First-principles data

With r2SCAN+rVV10, we obtain for the etch step (*Si)2(*SiH)SiH + F2(g) → (*Si)2SiHF + *SiHF (F2 breaking the Si-Si dimer bond; biaxially strained by +2%) on H/Si(100)-(2×1) with H-Si-Si-H dimers (periodic slab with a lateral area of 1.23 nm²) a post-reaction outward dipole of the simulation cell minus that of the pre-reaction surface (any gas-phase product excluded) of -0.21 e Å.